Calculated properties

| formula | symmetry | functional | total magnetic moment per atom [Bohr magnetons per atom] |
|---|---|---|---|
| defect chalcopyrite ZnGa2Se4 | I-4 | r2SCAN+D3 | 0.00 |